{"formula": "Nb2Pt3S8Se2", "sg": "P-3m1", "xc": "OFR2", "near-Fermi-level density of states (DOS, window half-width ≈ 0.4 eV) [states/eV per atom]": 0.314}
{"formula": "Y6Ga2O", "sg": "Fm-3m", "xc": "WC", "near-Fermi-level density of states (DOS, window half-width ≈ 0.4 eV) [states/eV per atom]": 0.882}
{"formula": "Hf3Ta4NbC8", "sg": "P2/m", "case": "neutral V_Ta center (site 1 of 3), simulation box of 32 atoms", "xc": "r2SCAN+SOC", "near-Fermi-level density of states (DOS, window half-width ≈ 0.4 eV) [states/eV per atom]": 0.215}
{"formula": "La5Zn3", "sg": "P4/mmm", "case": "Al_Zn center (site 1 of 2), 1 out of 12", "xc": "r2SCAN+SOC", "near-Fermi-level density of states (DOS, window half-width ≈ 0.4 eV) [states/eV per atom]": 0.988}
{"formula": "Ti2Ir3Rh3", "sg": "P-6m2", "case": "neutral V_Ti center (site 1 of 2), simulation box of 24 atoms", "xc": "DFT (PBEsol)", "near-Fermi-level density of states (DOS, window half-width ≈ 0.4 eV) [states/eV per atom]": 0.845}
{"formula": "CaNb2Ir2", "sg": "I4/mmm", "xc": "BEEF-vdW", "near-Fermi-level density of states (DOS, window half-width ≈ 0.4 eV) [states/eV per atom]": 0.555}
{"formula": "V2TaMoS8", "sg": "Imm2", "xc": "r2SCAN+D3(BJ)", "remark": "doubtful: the average over energy may be far from the value at the Fermi level itself, and can even change the other way", "near-Fermi-level density of states (DOS, window half-width ≈ 0.4 eV) [states/eV per atom]": 0.324}
{"formula": "Mn3FeB2C2", "sg": "Pm", "xc": "r2SCAN meta-GGA", "near-Fermi-level density of states (DOS, window half-width ≈ 0.4 eV) [states/eV per atom]": 0.361, "spin polarisation near the Fermi level [%]": 11.20, "Hill-averaged shear modulus GH [GPa]": 121.7, "Hill-averaged Young's modulus [GPa]": 296.3, "highest spin magnetic moment among all atomic sites [μB]": 3.069, "ν_VRH": 0.218}
{"formula": "Co3Pd5", "sg": "P4/mmm", "case": "Ir_Co center (site 2 of 2), 8.33% Ir substitution", "xc": "DFT-LDA", "near-Fermi-level density of states (DOS, window half-width ≈ 0.4 eV) [states/eV per atom]": 1.225, "spin polarisation near the Fermi level [%]": -57.04, "cell spin magnetic moment [μB]": 27.61, "highest spin magnetic moment among all atomic sites [μB]": 2.001}
{"formula": "Pd16Se7", "sg": "I-43m", "case": "Pt_Pd center (6-fold site), 1 out of 32", "xc": "SG4", "near-Fermi-level density of states (DOS, window half-width ≈ 0.4 eV) [states/eV per atom]": 0.615}
{"formula": "SrCoGa5", "sg": "P4/mmm", "case": "Ge substituting for Ga (12-fold site), 1 in 20", "xc": "r2SCAN+SOC", "near-Fermi-level density of states (DOS, window half-width ≈ 0.4 eV) [states/eV per atom]": 0.368}
{"formula": "A15 Nb3Bi", "case": "Cd_Bi center, 1 out of 8", "xc": "DFT (PBEsol)", "near-Fermi-level density of states (DOS, window half-width ≈ 0.4 eV) [states/eV per atom]": 0.963}
{"formula": "NbMoCuAl3", "sg": "P63mc", "xc": "OFR2", "near-Fermi-level density of states (DOS, window half-width ≈ 0.4 eV) [states/eV per atom]": 0.365}
{"formula": "V6FeIr", "sg": "Pm-3", "case": "Mn_Fe center, 1 out of 4", "xc": "HSE06 hybrid DFT", "near-Fermi-level density of states (DOS, window half-width ≈ 0.4 eV) [states/eV per atom]": 0.498}
{"formula": "MgNi2Si2", "sg": "I4/mmm", "case": "Ge substituting for Si, 1 in 10", "xc": "DFT-LDA", "near-Fermi-level density of states (DOS, window half-width ≈ 0.4 eV) [states/eV per atom]": 0.480}
{"formula": "Sn3Ge7Si2", "sg": "C2", "xc": "optB88-vdW", "near-Fermi-level density of states (DOS, window half-width ≈ 0.4 eV) [states/eV per atom]": 0.069}
{"formula": "Y2AgCu4Ga3", "sg": "C222", "case": "Sn substituting for Ga (4-fold site), 1 in 9", "xc": "DFT (PBEsol)", "near-Fermi-level density of states (DOS, window half-width ≈ 0.4 eV) [states/eV per atom]": 0.537}
{"formula": "Zr2V3Ir", "sg": "P63/mmc", "xc": "MS-B86bl", "near-Fermi-level density of states (DOS, window half-width ≈ 0.4 eV) [states/eV per atom]": 1.004}
{"formula": "Sr2Rh4AgSb3", "sg": "P-4m2", "case": "Pd_Rh center (site 1 of 3), 1 out of 16", "xc": "HSE06 hybrid DFT", "near-Fermi-level density of states (DOS, window half-width ≈ 0.4 eV) [states/eV per atom]": 0.520}
{"formula": "Pd2Pt3Ni2", "sg": "Fmm2", "xc": "r2SCAN meta-GGA", "near-Fermi-level density of states (DOS, window half-width ≈ 0.4 eV) [states/eV per atom]": 1.187, "spin polarisation near the Fermi level [%]": -35.45, "highest spin magnetic moment among all atomic sites [μB]": 0.892}
{"formula": "Ni4Cu4AlIn5", "sg": "Amm2", "xc": "DFT (PBEsol)", "near-Fermi-level density of states (DOS, window half-width ≈ 0.4 eV) [states/eV per atom]": 0.396, "ΔH_mix relative to Ni2Cu2Al3 (I4mm) and Ni2Cu2In3 (I4mm) [meV per atom]": 20.58}
{"formula": "NaPt3O4", "sg": "Pm-3n", "case": "C_O center, 1 out of 16", "xc": "r2SCAN meta-GGA", "near-Fermi-level density of states (DOS, window half-width ≈ 0.4 eV) [states/eV per atom]": 0.178}
{"formula": "AuAg14Zn", "sg": "Amm2", "case": "neutral Au_Ag center (site 6 of 7), simulation box of 32 atoms", "xc": "SOGGA", "near-Fermi-level density of states (DOS, window half-width ≈ 0.4 eV) [states/eV per atom]": 0.260}
{"formula": "Mn2VCo6Ge3", "sg": "Immm", "xc": "DFT (PBEsol)", "near-Fermi-level density of states (DOS, window half-width ≈ 0.4 eV) [states/eV per atom]": 0.617, "spin polarisation near the Fermi level [%]": 25.87, "Hill-averaged shear modulus GH [GPa]": 96.03, "Hill-averaged Young's modulus [GPa]": 251.8, "highest zone-center phonon frequency of the computed cell [cm⁻¹]": 292.1, "highest spin magnetic moment among all atomic sites [μB]": 3.118}